First-principles data

[r2SCAN meta-GGA] fluorite-type NbH2 (space group Fm-3m): logarithmic mean energy of the phonons that couple in r2SCAN = 22.3 meV, London penetration depth without defects in r2SCAN = 39 nm, coherence length without defects in r2SCAN = 549 nm, spread of the superconducting gap over the Fermi surface in r2SCAN = 25 %, product of λ and the phonons' mean square energy in r2SCAN = 1096 meV²
[r2SCAN meta-GGA] D022 VNi3 (space group I4/mmm): logarithmic mean energy of the phonons that couple in r2SCAN = 24.9 meV, product of λ and the phonons' mean square energy in r2SCAN = 138 meV²